Calculated properties

Crystal  Space group  System  Theory  Remark  Result  experiment
orthorhombic ordered Sr$_{0.5}$Ca$_{0.5}$PdO$_3$  Amm2, no. 38  -  DFT (PBEsol)  -  mean atomic volume 11.6 Å³/atom  -
MoPd3  Pmm2  -  DFT (PBEsol)  -  mean atomic volume 14.6 Å³/atom  -
trigonal LiIrTe$_2$  P$\bar{3}$m1, no. 164  +6.75% shear strain between [11-20] and [1-100]  DFT (PBEsol)  -  frequency of the lowest Γ-point optical mode (negative values denote imaginary frequencies) 139.7 cm-1  -
trigonal AsSeI  P3m1, no. 156  -  rev-vdW-DF2  -  mass per unit volume 5.435 g cm⁻³; mean distance to the closest neighbouring atom 2.770 angstrom; a-axis length 3.906 angstrom; lattice parameter c 6.493 angstrom; average nearest-neighbor distance at the 3-coordinate I site 3.011 angstrom  -
CsHF  C2/m  -  CAM-B3LYP  -  calculated band gap 10.31 eV  -
CaCl2  P42/mnm  -  DFT (LDA)  -  heat of formation -2.63 eV atom⁻¹  CaCl2 (CaCl2 type, Pnnm): formation enthalpy -796 kJ/mol, or -2.75 eV/atom
orthorhombic Cd$_3$SnS$_2$Se$_2$  Cmmm, no. 65  -  rev-vdW-DF2  without LO-TO splitting  top zone-centre optical mode 205 cm-1  -
cubic Ag$_3$AsSe$_4$  P$\bar{4}$3m, no. 215  -0.8% biaxial strain in the (111) plane  PET-OMAD-S (machine-learned potential)  -  mean atomic volume 25.1 Å³/atom  -
Al5P2As3  I-4m2  -1% biaxial strain in the (110) plane  DFT (r2SCAN)  -  mean atomic volume 21.7 Å³/atom  -
cubic ScRu$_3$C  Pm$\bar{3}$m, no. 221  -  SOGGA  -  mean atomic volume 13.0 Å³/atom  -
hexagonal Mg$_3$Y$_3$PtSi$_2$  P$\bar{6}$2m, no. 189  -  DFT (r2SCAN)  -  a-axis length 7.233 angstrom; lattice parameter c 4.246 angstrom; mass per unit volume 5.100 g cm⁻³; mean distance to the closest neighbouring atom 2.844 angstrom  -
triclinic RbInBr$_6$  P1, no. 1  -  hybrid DFT (HSE06)  doubtful  hole effective mass (harmonic mean over directions) 4.128 m₀  -
tetragonal TiVGe  I4/mmm, no. 139  -0.5% uniaxial strain along [100]  HSEsol  -  density of electronic states g(E) within roughly 0.2 eV on either side of the Fermi level 0.397 states/eV per atom; elastic strain energy 0.023 meV/atom; uniaxial tensile stress (negative in compression) 0.083 GPa  -
tetragonal FePdNi  I4mm, no. 107  -  DFT (r2SCAN)  -  magnetization M 1.37 Bohr magnetons per atom  -
tetragonal CaPtZnAl$_2$  I4mm, no. 107  -  DFT (PBEsol)  -  resistivity ρ at 300 K 14.2 μΩ·cm  -
monoclinic Li$_3$GaP$_2$O$_8$  C2/m, no. 12  -  DFT (r2SCAN)  -  mass per unit volume 3.533 g cm⁻³; mean distance to the closest neighbouring atom 1.649 angstrom; a-axis length 8.026 angstrom; b-axis length 5.320 angstrom; lattice parameter c 6.174 angstrom; ∠(a, c) of the conventional cell 90.49 °  -